First-principles data

* orthorhombic CoPtGeSi(010) surface [Pmc2₁, No. 26], 18.1 Å film: r2SCAN+rVV10 D(E) averaged from about 0.2 eV below to about 0.2 eV above EF 0.289 states/eV per atom
* β1-Cu₃Al [Fm-3m, No. 225]: LDA D(E) averaged from about 0.2 eV below to about 0.2 eV above EF 0.270 states/eV per atom, mean Fermi velocity ⟨vF⟩ 11.87 10⁵ m/s
* monoclinic SrCaN [P2/m, No. 10]: AM05 D(E) averaged from about 0.2 eV below to about 0.2 eV above EF 0.275 states/eV per atom
* TaC, thin (001)-oriented layer, about 13 Å thick: PW91 D(E) averaged from about 0.2 eV below to about 0.2 eV above EF 0.279 states/eV per atom
* WMoN [I41md], (110) surface, 4.5 Å film: LDA D(E) averaged from about 0.2 eV below to about 0.2 eV above EF 0.979 states/eV per atom
* WMo2 [Fmmm], (001) surface, 6.7 Å film: PBEsol D(E) averaged from about 0.2 eV below to about 0.2 eV above EF 0.939 states/eV per atom
* RuNi, thin (100)-oriented layer, about 8 Å thick ({111} on the underlying cubic axes), with Cu for the outermost Ni: PBE D(E) averaged from about 0.2 eV below to about 0.2 eV above EF 1.115 states/eV per atom
* Zr4AlPb [P-6m2], (11-20) surface, 7.5 Å film: PBE D(E) averaged from about 0.2 eV below to about 0.2 eV above EF 1.078 states/eV per atom
* orthorhombic CaSn(100) surface [Cmcm, No. 63], 4.8 Å film: PBE D(E) averaged from about 0.2 eV below to about 0.2 eV above EF 1.401 states/eV per atom
* tetragonal ordered Ta₀.₅Nb₀.₅C(110) surface [P4/mmm, No. 123], 4.4 Å film: PW91 (remark: doubtful) D(E) averaged from about 0.2 eV below to about 0.2 eV above EF 0.380 states/eV per atom
* tetragonal GaSb(100) surface [I-4m2, No. 119], 16.4 Å film: LDA D(E) averaged from about 0.2 eV below to about 0.2 eV above EF 0.397 states/eV per atom
* WC-type NbN(11-20) surface, 8.8 Å film: PBE D(E) averaged from about 0.2 eV below to about 0.2 eV above EF 0.543 states/eV per atom
* cubic CdO(001) surface [Fm-3m, No. 225], 18.8 Å film: LDA D(E) averaged from about 0.2 eV below to about 0.2 eV above EF 0.214 states/eV per atom
* orthorhombic NbPSe(100) surface [Immm, No. 71], 3.4 Å film: PBE D(E) averaged from about 0.2 eV below to about 0.2 eV above EF 0.829 states/eV per atom
* fluorite-type Al₂Cu(110) surface, 8.1 Å film: PBEsol D(E) averaged from about 0.2 eV below to about 0.2 eV above EF 0.480 states/eV per atom
* Mn2Fe3 [Fmmm], (001) surface, 9.9 Å film: RPBE D(E) averaged from about 0.2 eV below to about 0.2 eV above EF 1.337 states/eV per atom, near-EF spin polarization 34.73 %, largest local magnetic moment (spin contribution) 2.384 Bohr magnetons
* orthorhombic RuCS(100) surface [Pmn2₁, No. 31], 4.3 Å film: PBE D(E) averaged from about 0.2 eV below to about 0.2 eV above EF 0.483 states/eV per atom
* Fe3CoNi2 [C2/m], (010) surface, 3.6 Å film: r2SCAN D(E) averaged from about 0.2 eV below to about 0.2 eV above EF 1.007 states/eV per atom, near-EF spin polarization -73.93 %, largest local magnetic moment (spin contribution) 3.167 Bohr magnetons
* YSb, (001) film, about 9 Å thick: r2SCAN D(E) averaged from about 0.2 eV below to about 0.2 eV above EF 0.072 states/eV per atom
* CuAl3 [Pm-3m]: PBEsol D(E) averaged from about 0.2 eV below to about 0.2 eV above EF 0.354 states/eV per atom, mean Fermi velocity ⟨vF⟩ 12.85 10⁵ m/s
* tetragonal ordered Ti₀.₅Zr₀.₅N [P4/mmm, No. 123]: r2SCAN D(E) averaged from about 0.2 eV below to about 0.2 eV above EF 0.411 states/eV per atom, mean Fermi velocity ⟨vF⟩ 7.424 10⁵ m/s
* trigonal HfTe₂ [P-3m1, No. 164], 2D slab, 2 layers: LDA D(E) averaged from about 0.2 eV below to about 0.2 eV above EF 0.282 states/eV per atom
* hexagonal ReRu₃(0001) surface [P6₃/mmc, No. 194], 4.3 Å film: optB88-vdW D(E) averaged from about 0.2 eV below to about 0.2 eV above EF 1.206 states/eV per atom
* D019 Zr₃Al(0001) surface, 7.5 Å film: AM05 D(E) averaged from about 0.2 eV below to about 0.2 eV above EF 1.763 states/eV per atom
* orthorhombic ordered W₀.₅Mo₀.₅ [Cmmm, No. 65]: PBEsol D(E) averaged from about 0.2 eV below to about 0.2 eV above EF 0.527 states/eV per atom, mean Fermi velocity ⟨vF⟩ 7.645 10⁵ m/s
* NiAl, thin (110)-oriented layer, about 14 Å thick, with Fe for the outermost Al: PBE D(E) averaged from about 0.2 eV below to about 0.2 eV above EF 0.655 states/eV per atom, near-EF spin polarization -35.47 %, largest local magnetic moment (spin contribution) 3.007 Bohr magnetons
* Ta₂NbGe₆, thin (001)-oriented layer, about 14 Å thick ({0001} on the underlying hexagonal axes), with Ti for the outermost Ta: rev-vdW-DF2 D(E) averaged from about 0.2 eV below to about 0.2 eV above EF 0.699 states/eV per atom
* tetragonal CeNi₂GaAs [I4mm, No. 107]: r2SCAN (remark: doubtful) D(E) averaged from about 0.2 eV below to about 0.2 eV above EF 0.990 states/eV per atom
* trigonal AuCuSn₂ [P-3m1, No. 164]: PBEsol D(E) averaged from about 0.2 eV below to about 0.2 eV above EF 0.340 states/eV per atom, mean Fermi velocity ⟨vF⟩ 11.04 10⁵ m/s
* Au3Cd [Pm-3m]: PBE D(E) averaged from about 0.2 eV below to about 0.2 eV above EF 0.319 states/eV per atom
* CoCuSi₂, thin (010)-oriented layer, about 12 Å thick (on the ordered crystal's own axes): PBE D(E) averaged from about 0.2 eV below to about 0.2 eV above EF 0.504 states/eV per atom
* CsCl-type CoFe(110) surface, 9.9 Å film: PBEsol D(E) averaged from about 0.2 eV below to about 0.2 eV above EF 0.649 states/eV per atom, near-EF spin polarization -53.94 %, largest local magnetic moment (spin contribution) 2.834 Bohr magnetons